Simulation summary

With r2SCAN+D3(BJ), we obtain for YVOSe₂ (C2/m) (at 5 GPa) a theoretical band gap of 0.00 eV.
Calculations on rock-salt BaO (Fm-3m) (+2.4% uniaxial strain along [001], other dimensions held) with HSE06 yield a theoretical band gap of 3.31 eV. As measured, unstrained BaO (Fm-3m) has a band gap of 4.2 eV (single crystal).
With HSE06, we obtain for Rh₂IrSb (I4/mmm) a theoretical band gap of 0.00 eV.
Calculations on Sn4TiS4Se6 (P3m1) (at 1 GPa) with r2SCAN yield a theoretical band gap of 0.50 eV.
Calculations on KNaBa2Br6 (R3) (+1.5% biaxial strain in the (0001) plane, other dimensions held) with HSE06 yield a theoretical band gap of 5.61 eV.
With WC, we obtain for Pb₂AlNbO₆ (Fm3̄m) (on the lattice of Ba2AlNbO6) a theoretical band gap of 2.58 eV.
With HSE06, we obtain for Sc₄PAsSb₂ (P2/m) a theoretical band gap of 0.00 eV.
Calculations on ordered Mg₀.₇₅Hg₀.₂₅Te (R3m) with HSE06 yield a theoretical band gap of 1.46 eV.
With PBEsol, we obtain for Fe2Al (P-3m1) a theoretical band gap of 0.00 eV.
Calculations on ZnGaAsS (R3m) (+2.25% biaxial strain in the (0001) plane, other dimensions held) with DD-RSH-CAM yield a theoretical band gap of 1.83 eV.
With HSE06, we obtain for TiGeSi2O8 (Immm) (+0.8% biaxial strain in the (001) plane) a theoretical band gap of 3.50 eV.
With HSE12s, we obtain for PrInSe₂ (Amm2) a theoretical band gap of 0.00 eV.
With optB88-vdW, we obtain for CsAgAsCl₆ (C2) a theoretical band gap of 0.00 eV.
Calculations on ordered Ge₀.₂₅Si₀.₇₅ (P2/m) with HSE12 yield a theoretical band gap of 1.25 eV.
With PBEsol+DMFT, we obtain for ZrNbCO (P4/mmm) a theoretical band gap of 0.00 eV.
Calculations on CaNiCuSi2 (I-4m2) with HSE06 yield a theoretical band gap of 0.00 eV.